## SrCo4Ge6 (space group I-42m, tetragonal)
DFT-r2SCAN results
EFG V_zz (Sr): 7.68 ×10²¹ V/m²
EFG asymmetry (Sr): 0.00
absolute value of eQV_zz/h at the strontium nucleus: 56.7 MHz
max. NQR freq. (Sr): 9.44 MHz
EFG V_zz (Co): -3.60 ×10²¹ V/m²
EFG asymmetry (Co): 0.97

## Sr2AgO2Cl (space group R-3m, rhombohedral)
DFT-HSE06 results
calculated band gap: 4.2 eV

## Tl2USbTe4 (space group P2/m, monoclinic)
r2SCAN+rVV10 results
calculated E_gap with SO coupling: 0.00 eV

## Ba2YNbO6 (space group Pn-3)
DFT-r2SCAN results
average partial charge on barium by Bader partitioning: 1.59 e
average partial charge on yttrium by Bader partitioning: 2.21 e
average partial charge on niobium by Bader partitioning: 2.87 e
average partial charge on oxygen by Bader partitioning: -1.38 e

## SrGeO3 (space group P2_1/c, monoclinic)
DFT-r2SCAN results
EFG V_zz (Sr): -6.99 ×10²¹ V/m²
EFG asymmetry (Sr): 0.80
absolute value of eQV_zz/h at the strontium nucleus: 51.5 MHz
max. NQR freq. (Sr): 8.13 MHz
EFG V_zz (Ge): -8.39 ×10²¹ V/m²
EFG asymmetry (Ge): 0.57

## Zn4MnTe5 (space group Cm)
r2SCAN+rVV10 results
EFG V_zz (Mn): -0.70 ×10²¹ V/m²
EFG asymmetry (Mn): 0.08
absolute value of eQV_zz/h at the manganese nucleus: 5.57 MHz
max. NQR freq. (Mn): 1.67 MHz

## BaLa4Se5 (space group C2/m, monoclinic)
r2SCAN+rVV10 results
G: 34.2 GPa
elastic modulus: 87.7 GPa
Poisson ratio: 0.28
ρ: 6.16 g/cm3
B: 67.1 GPa
universal anisotropy factor A_U: 2.6

## Ca2Cu3O4Br2 (space group I4/mmm, tetragonal)
r2SCAN shifted to the HSE06 gap results
static refractive index n(0): 2.02
high-frequency relative permittivity: 4.10
refractive index at 589 nm: 2.12
optical birefringence (λ → ∞): 0.340
double refraction for 589 nm light: 0.439
V-number: 13

## double perovskite Ca2AlTaO6
DFT-HSE06 results
calculated lowest direct bandgap: 5.96 eV
calculated E_gap with SO coupling: 5.80 eV
calculated SOC-corrected minimum direct gap: 5.89 eV

## C10H12IN5O3 (space group P2_1, monoclinic)
r2SCAN+rVV10 results
mean C Bader volume: 7.4 Å³
mean H Bader volume: 4.9 Å³
mean O Bader volume: 14.9 Å³
mean N Bader volume: 14.8 Å³
mean I Bader volume: 39.7 Å³

## MgAg3Ga2 (space group Cmmm, orthorhombic)
DFT-r2SCAN results
absolute value of eQV_zz/h at the gallium nucleus: 5.46 MHz
max. NQR freq. (Ga): 2.73 MHz

## Sr2NiSn6 (space group Amm2)
DFT-r2SCAN results
average partial charge on strontium by Bader partitioning: 1.37 e
average partial charge on nickel by Bader partitioning: -0.58 e
average partial charge on tin by Bader partitioning: -0.36 e

## TiMnAl6 (space group P4/mmm, tetragonal)
DFT-r2SCAN results
worst-axis ρ_0λ: 103 ×10⁻¹⁶ Ω m²

## V2CoPd (space group P4/mmm)
DFT-r2SCAN results
calculated band gap: 0.0 eV

## Nb10C7 (space group C2/m, monoclinic)
DFT-r2SCAN results
elastic stiffness constant C11: 432 GPa
elastic stiffness constant C12: 139 GPa
elastic stiffness constant C13: 131 GPa
elastic stiffness constant C22: 422 GPa
elastic stiffness constant C23: 181 GPa
elastic stiffness constant C33: 380 GPa

## Sr6NiIr (space group C2/m)
r2SCAN+rVV10 results
average partial charge on strontium by Bader partitioning: 0.87 e
average partial charge on nickel by Bader partitioning: -2.31 e
average partial charge on iridium by Bader partitioning: -2.90 e

## Zn2GaV3O8 (space group R-3, rhombohedral)
r2SCAN+U results
DOS effective mass m_d* of the conduction band: 16 m0
CB effective density of states at room temperature: 1.7e+21 cm^-3
energy of the next same-spin conduction band above the lowest conduction band: 0.02 eV
effective mass of a hole (m*_h): 12 m0
hole DOS mass m_dh: 20 m0
hole effective density of states (Nv) at room temperature: 2.3e+21 cm^-3

## Y4ZrSb5 (space group I4/m, tetragonal)
r2SCAN+rVV10 results
bulk modulus K: 72 GPa

## NaCuZrS3 (space group Cmcm)
DFT-r2SCAN results
electron m* (∥ a): 0.31 m0
m_e*[010]: 3.6 m0
electron mass parallel to the c-axis: 6.0 m0

## LaZnTl (space group P6_3/mmc, hexagonal)
DFT-r2SCAN results
ε_2 at 0.5 eV excluding the intraband (Drude) term: 86
ε_2 at 0.75 eV excluding the intraband (Drude) term: 32
ε_2 at 1 eV excluding the intraband (Drude) term: 34
ε_2 at 1.25 eV excluding the intraband (Drude) term: 30
ε_2 at 1.5 eV excluding the intraband (Drude) term: 23
ε_2 at 2 eV excluding the intraband (Drude) term: 17

## Sn2H3CPO3Cl2 (space group P-1, triclinic)
r2SCAN+rVV10 results
Pugh ratio (K/G): 1.52
speed of longitudinal sound waves: 3.08 km/s
transverse elastic wave velocity v_t: 1.82 km/s
average elastic wave velocity v_m: 2.02 km/s
θ_D: 239 K
amorphous limit of the lattice thermal conductivity: 0.59 W/mK

## Ca2MnSnCl8 (space group P2/m, monoclinic)
r2SCAN+U+rVV10 results
energy separation to the next valence band of the same spin: 0.38 eV

## Mo (space group Pm-3n, cubic)
DFT-r2SCAN results
ε_2 at 0.5 eV excluding the intraband (Drude) term: 122
ε_2 at 0.75 eV excluding the intraband (Drude) term: 93
ε_2 at 1 eV excluding the intraband (Drude) term: 71
ε_2 at 1.25 eV excluding the intraband (Drude) term: 61
ε_2 at 1.5 eV excluding the intraband (Drude) term: 56
ε_2 at 2 eV excluding the intraband (Drude) term: 40

## LaMgIr4 (space group F-43m)
DFT-r2SCAN results
Fermi-level DOS including spin-orbit effects: 1.04 per eV per atom
E_coh (SOC): 5.68 eV/atom

## C10H16Cu3N10Zn (space group P-1, triclinic)
r2SCAN+rVV10 results
energy above the convex hull: 186 meV per atom
cohesion energy: 4.45 eV/atom
ρ: 2.15 g/cm3

## La3YAl4 (space group P4/mmm, tetragonal)
DFT-r2SCAN results
reflectance trough wavelength: 540 nm
reflectivity at the dip: 58 %

## BaSrAs (space group P21/m)
r2SCAN+rVV10 results
remark: elastically unstable
ρ: 3.43 g/cm3

## Al2GeSe (space group I-42d, tetragonal)
DFT-r2SCAN results
energy above the convex hull: 13 meV per atom
cohesion energy: 3.83 eV/atom
ρ: 3.60 g/cm3

## Cs2InAs (space group Amm2, orthorhombic)
DFT-HSE06 results
calculated band gap: 0.7 eV

## BaTeSe (space group C2, monoclinic)
r2SCAN+rVV10 results
energy above the convex hull: 101 meV per atom
cohesion energy: 3.97 eV/atom
ρ: 5.17 g/cm3
SOC-corrected formation energy: -1.494 eV/atom

## Au8Al (space group I4/mmm)
DFT-r2SCAN results
closest Au–Au contact distance: 2.82 Å
distance between the nearest gold and aluminum atoms: 2.84 Å

## Sr2MgP2 (space group Cmc2_1, orthorhombic)
r2SCAN+rVV10 results
DOS effective mass m_d* of the conduction band: 0.51 m0
CB effective density of states at room temperature: 9.1e+18 cm^-3
spacing of the two lowest CBs: 0.78 eV
effective mass of a hole (m*_h): 0.99 m0
hole DOS mass m_dh: 1.0 m0
hole effective density of states (Nv) at room temperature: 2.6e+19 cm^-3